At the r²SCAN+rVV10 level, SiMe3Cl adsorbed on GaN(0001), with three F for every four top Ga atoms (coverage 0.95 per nm², reacted: split into SiC3H9 (on F) and Cl (on Ga), 1 Si-Cl bond opened) (remark: not checked against measurements; the slab has an unscreened polarization field; other products may be lower) shows a reactive adsorption energy from the gas (negative if exothermic) of -2.13 eV. At the harmonic transition-state theory on optB88-vdW//rev-vdW-DF2 level, bond scission in Mo(NH3)P(PF3)4* to give Mo(NH3)P(PF3)3* and PF3* on a β-Mo2N(001) slab terminated by Mo and N atoms (remark: the same calculation in rev-vdW-DF2 missed its lab check on barriers) shows a 200 °C forward rate constant, log10(k/s⁻¹) of 5.8, a 300 °C forward rate constant, log10(k/s⁻¹) of 7.3, a 400 °C forward rate constant, log10(k/s⁻¹) of 8.3 and a 300 °C reverse rate constant per site at unit coverages, log10(k/s⁻¹) of -0.4.